Computed values

Mg3Se2S(010) (space group Cmc2_1, #36) by r2SCAN+rVV10 => surface energy γ 0.63 J m⁻²
WNb2C3(30-32) (space group P-62m, #189) by r²SCAN => surface energy γ 2.78 J m⁻²
B82-Zr2Al (space group P63/mmc), (0001) surface by r²SCAN => surface energy γ 1.94 J m⁻²
Ta2C3 (space group I-43d), (110) surface by r²SCAN (remark: perhaps lowered by a distortion) => surface energy γ 1.23 J m⁻²
Gd2B5(011) (space group P2_1/c, #14) by r²SCAN => surface energy γ 1.86 J m⁻²
AlLuO3(10-1) (space group P2_1/m, #11) by r²SCAN => surface energy γ 1.46 J m⁻²
W24N47Br (space group P1), (112) surface by r²SCAN (remark: perhaps lowered by a distortion) => surface energy γ 1.29 J m⁻²
Ir4Pb3O14(11-23) (space group R-3m, #166) by r²SCAN => surface energy γ 1.25 J m⁻²
GaLuF6(10-14) (space group R-3, #148) by r²SCAN => surface energy γ 0.93 J m⁻²
ZrHf2Ge3(120) (space group Pnma, #62) by r²SCAN => surface energy γ 1.34 J m⁻²
Pd7Ag2F18(101) (space group P2_1/c, #14) by r2SCAN+rVV10 => surface energy γ 0.98 J m⁻²
ScAsS(111) (space group P4/nmm, #129) by r2SCAN+rVV10 => surface energy γ 0.82 J m⁻²
Na7Bi2Nb5O21 (space group R3), (01-12) surface by r²SCAN (remark: may be polar) => surface energy γ 1.05 J m⁻²
Hf(11-20) (space group P6/mmm, #191) by r²SCAN => surface energy γ 2.06 J m⁻²
Os3Mn2Si(110) (space group Immm, #71) by r²SCAN => surface energy γ 3.01 J m⁻²
AlY2C(20-21) (space group P6_3/mmc, #194) by r²SCAN (remark: perhaps lowered by a distortion) => surface energy γ 0.77 J m⁻²